| crystal | space group | functional | remark | direct optical absorption onset E_onset at 1 μm⁻¹ [eV] | calculated onset–gap separation (E_onset − E_gap) [eV] | direct optical absorption onset E_onset at 10 μm⁻¹ [eV] | absorption coefficient at 589 nm from direct transitions [per μm] | ideal PCE at 0.5 μm absorber thickness (direct transitions only) [%] |
|---|---|---|---|---|---|---|---|---|
| β-LiUO2(AsO4) | - | r2SCAN shifted to the HSE06 gap | - | 4.82 | 0.23 | 5.23 | 0.00 | 0.0 |
| Cs3Yb(SO4)3 | #9 | r2SCAN shifted to the HSE06 gap | - | 4.45 | 0.05 | 4.71 | 0.00 | 0.0 |
| Tl(H2)(SH) | Pmc21 | r2SCAN+rVV10 shifted to the HSE06 gap | - | 3.20 | 0.44 | 3.59 | 0.00 | 2.4 |
| C14H12BrNO2 | #7 | r2SCAN+rVV10 shifted to the HSE06 gap | - | 2.89 | 0.00 | 2.89 | 0.00 | 4.6 |
| Rb2S2 | #189 | r2SCAN+rVV10 shifted to the HSE06 gap | - | 3.65 | 0.98 | 4.67 | 0.00 | 2.7 |
| Lu2ZrO5 | #63 | r2SCAN shifted to the HSE06 gap | - | 6.21 | 0.41 | 6.64 | 0.00 | 0.0 |
| NH4Ge3O4(BO4) | P-1 | r2SCAN shifted to the HSE06 gap | - | 5.95 | 0.65 | 6.61 | 0.00 | 0.0 |
| K3SbBr2F6 | #12 | r2SCAN shifted to the HSE06 gap | - | 4.14 | 0.41 | 6.65 | 0.00 | 0.2 |
| C3H6BiN9O | #14 | r2SCAN shifted to the HSE06 gap+SOC | - | 3.18 | 0.09 | 3.35 | 0.00 | 2.8 |
| Rb3K2InI6 | #12 | r2SCAN+rVV10 shifted to the HSE06 gap | - | 3.74 | 0.02 | 4.23 | 0.00 | 0.4 |
| Rb3AgSe2 | #167 | r2SCAN+rVV10 shifted to the HSE06 gap | - | 3.40 | 0.54 | 3.89 | 0.00 | 1.8 |
| SrBi2Al2O7 | R32 | r2SCAN shifted to the HSE06 gap | - | 4.68 | 0.09 | 5.08 | 0.00 | 0.0 |
| KHIF | Cm | r2SCAN+rVV10 shifted to the HSE06 gap | - | 5.31 | 0.04 | 6.07 | 0.00 | 0.0 |
| Na4SrBr6 | #63 | r2SCAN+rVV10 shifted to the HSE06 gap | - | 5.52 | 0.11 | 6.24 | 0.00 | 0.0 |
| Pb3MgCl8 | #166 | r2SCAN+rVV10 shifted to the HSE06 gap | - | 4.43 | 0.26 | 5.04 | 0.00 | 0.0 |
| RbLiErCl5 | #15 | r2SCAN+rVV10 shifted to the HSE06 gap | 4f levels left out | 6.65 | 0.21 | 6.86 | 0.00 | 0.0 |
| SrGeO2S | #63 | r2SCAN shifted to the HSE06 gap | - | 4.37 | 0.16 | 5.82 | 0.00 | 0.0 |
| Cs3RbV2O7 | #12 | r2SCAN shifted to the HSE06 gap | - | 5.19 | 0.10 | 5.28 | 0.00 | 0.0 |
| AgSc(SeO4)2 | C2/m | r2SCAN shifted to the HSE06 gap | - | 4.35 | 0.38 | 5.32 | 0.00 | 0.0 |
| C10H18O2 | #5 | r2SCAN+rVV10 shifted to the HSE06 gap | - | 6.02 | 0.06 | 6.02 | 0.00 | 0.0 |
| GdBe2B4O8(BO3) | #33 | r2SCAN shifted to the HSE06 gap | - | 7.29 | 0.24 | 9.46 | 0.00 | 0.0 |
| C10H3Br2Cl2IN2 | #1 | r2SCAN+rVV10 shifted to the HSE06 gap | - | 4.10 | 0.03 | 4.34 | 0.00 | 0.0 |
| Cs2RbZrOF5 | #107 | r2SCAN shifted to the HSE06 gap | - | 6.65 | 0.25 | 7.50 | 0.00 | 0.0 |
| Mg4NiO4(OH)2 | #164 | r2SCAN+U+rVV10 shifted to the HSE06 gap | - | 5.53 | 0.39 | 5.77 | 0.00 | 0.0 |
| Ag2ZnP2S6 | C2/c | r2SCAN+rVV10 shifted to the HSE06 gap | - | 3.57 | 0.59 | 3.89 | 0.00 | 1.3 |
| Dion–Jacobson CsLaTa2O7 | - | r2SCAN shifted to the HSE06 gap | - | 4.92 | 1.09 | 5.76 | 0.00 | 0.0 |
| 1:2 ordered perovskite Ba3CaNb2O9 | - | r2SCAN shifted to the HSE06 gap | - | 4.61 | 0.31 | 4.91 | 0.00 | 0.0 |
| LiTlSrBr4 | P21/m | r2SCAN+rVV10 shifted to the HSE06 gap | - | 5.20 | 0.29 | 5.31 | 0.00 | 0.0 |
| Pb2TmPaS6 | R3 | r2SCAN+rVV10 shifted to the HSE06 gap | 4f levels left out | 2.91 | 0.30 | 3.13 | 0.00 | 5.1 |
| KBi(SO4)Cl2 | #19 | r2SCAN shifted to the HSE06 gap | - | 5.40 | 0.08 | 5.50 | 0.00 | 0.0 |
| Na4LiBr5 | #166 | r2SCAN+rVV10 shifted to the HSE06 gap | - | 5.59 | 0.01 | 6.33 | 0.00 | 0.0 |
| SrPt(BO3)2 | #148 | r2SCAN shifted to the HSE06 gap | - | 4.24 | 0.19 | 4.47 | 0.00 | 0.0 |